- Mo_W+V_Se defect complex in free-standing 2H-WSe2 single layer: r²SCAN+rVV10 (remark: not checked against measurements) binding energy (neutral pair from neutral constituents, > 0 is attractive) -0.03 eV
- Al3Li in Pm-3m, Al vacancy: DFT (PBEsol) (remark: not checked against measurements; its lowest form is Li vacancy plus Li on Al's site) binding energy (Li vacancy and Li on Al's site, > 0 is attractive) -0.01 eV
- Mo on Se's site beside a vacancy of Se across the layer in free-standing monolayer 2H-MoSe2: rev-vdW-DF2 (remark: not checked against measurements) binding energy (neutral pair from neutral constituents, > 0 is attractive) 0.68 eV
- vacancy of S beside a vacancy of S across the layer in free-standing monolayer SnS (puckered): rev-vdW-DF2 (remark: not checked against measurements) binding energy (neutral pair from neutral constituents, > 0 is attractive) 0.10 eV
- AlHf in #63, Al_Hf-V_Hf pair: DFT (r2SCAN) (remark: not checked against measurements; its lowest form is Al vacancy plus 2 × Al on Hf's site) binding energy (Al vacancy and 2 × Al on Hf's site, > 0 is attractive) 0.86 eV
- vacancy of P beside a vacancy of P in the same plane in free-standing monolayer phosphorene: rev-vdW-DF2 (remark: depends on the cell's size; not checked against measurements) binding energy (neutral pair from neutral constituents, > 0 is attractive) 1.87 eV
- complex of C_S and an adjacent in-plane V_S in a free-standing 2H-phase WS2 monolayer: rev-vdW-DF2 (remark: not checked against measurements) binding energy (neutral pair from neutral constituents, > 0 is attractive) -0.04 eV
- AlLi in #227, Li_Al-V_Al pair: DFT (r2SCAN) (remark: not checked against measurements; its lowest form is Li vacancy plus 2 × Li on Al's site) binding energy (Li vacancy and 2 × Li on Al's site, > 0 is attractive) -0.46 eV
- O on S's site beside O on S's site in the same plane in free-standing monolayer 2H-MoS2: r²SCAN+rVV10 (remark: not checked against measurements) binding energy (neutral pair from neutral constituents, > 0 is attractive) -0.03 eV
- Mo3Si in #223, V_Mo-V_Si divacancy: DFT (PBEsol) (remark: not checked against measurements) binding energy (Si vacancy and Mo vacancy, > 0 is attractive) -0.13 eV
- vacancy of N beside a vacancy of N in free-standing monolayer h-BN: hybrid DFT (HSE06) (remark: depends on the cell's size; not checked against measurements) binding energy (neutral pair from neutral constituents, > 0 is attractive) 3.64 eV
- Hf2Si in I4/mcm, Si on Hf's site paired with one Hf vacancy: DFT (PBEsol) (remark: not checked against measurements) binding energy (Hf vacancy and Si on Hf's site, > 0 is attractive) 0.70 eV